Calculated properties

1. Al3AsSb2 in Cc: DFT (PBE) (remark: doubtful: it includes the strain energy of another functional's geometry) ΔHf -0.25 eV/atom
2. NbS2Se2W in Cm: rev-vdW-DF2 ΔHf -0.90 eV/atom
3. intermetallic ZrIn3 in Pm-3m: DFT (PBEsol) ΔHf -0.25 eV/atom
4. PdGe in P213: DFT (PBEsol) ΔHf -0.40 eV/atom
5. BaSrZr2O6 in Fm-3m: DFT (PBE) ΔHf -3.27 eV/atom
6. yttrium scandium lanthanum oxide YScLa2O6 in P21/c: DFT (PBEsol) ΔHf -3.60 eV/atom
7. ordered Nb2Sb0.5As0.5Bi in Pc: DFT (PBEsol) ΔHf -0.08 eV/atom
8. ordered ReS1.5Se0.5 in P3m1: r2SCAN+rVV10 ΔHf -0.33 eV/atom
9. ordered Ta0.5Nb1.5CN in Pm: LAK (remark: doubtful: it includes the strain energy of another functional's geometry) ΔHf -0.76 eV/atom
10. intermetallic Ti2AuCu in P4mm: DFT (PBEsol) ΔHf -0.33 eV/atom
11. lead zirconium tin oxide Pb2ZrSnO6 in Cm: LAK (remark: doubtful: it includes the strain energy of another functional's geometry) ΔHf -2.31 eV/atom
12. cobalt niobium selenide CoNbSe4, sheet: DFT (PBEsol) ΔHf -0.52 eV/atom
13. lanthanum nickel germanide La3NiGe6 in Cmcm: DFT (PBE) ΔHf -0.69 eV/atom
14. cadmium tin oxide CdSn5O6 in Cm: rVV10 (remark: doubtful: it includes the strain energy of another functional's geometry) ΔHf -1.37 eV/atom
15. In4Al2B2Sb3As5 in Amm2: DFT (PBE) (remark: doubtful: it includes the strain energy of another functional's geometry) ΔHf 0.01 eV/atom
16. tantalum zirconium carbide Ta2Zr3C5 in P-6m2: SevenNet-l3i5 (machine-learned potential) ΔHf -0.18 eV/atom
17. scandium indium gallium oxide ScIn2GaO6 in R3: vdW-DF-cx (remark: doubtful: it includes the strain energy of another functional's geometry) ΔHf -2.36 eV/atom
18. hafnium tantalum molybdenum carbide HfTa2Mo3C6 in Pm: DFT (PBE) (remark: doubtful: it includes the strain energy of another functional's geometry) ΔHf -0.37 eV/atom
19. ordered Ga0.5In0.25Al0.25P in P3m1, P3m1 ordered phase, 10% dissimilar pairs: PBE+D4 (remark: doubtful: it includes the strain energy of another functional's geometry) ΔHf -0.40 eV/atom
20. LiBaP in P-62m: DFT (PBEsol) ΔHf -0.90 eV/atom
21. ordered Hf0.4Zr0.2Ti0.4N in R-3m: MACE-MPA-0 (machine-learned potential) ΔHf -1.76 eV/atom
22. vanadium chromium iridium boride VCrIr2B2 in P-62m: DFT (PBE) ΔHf -0.43 eV/atom
23. PbHfO3 in I4/m: DFT (PBEsol) ΔHf -2.58 eV/atom
24. molybdenum ruthenium nickel silicide Mo3RuNi2Si3 in P3m1: SevenNet-l3i5 (machine-learned potential) ΔHf -0.14 eV/atom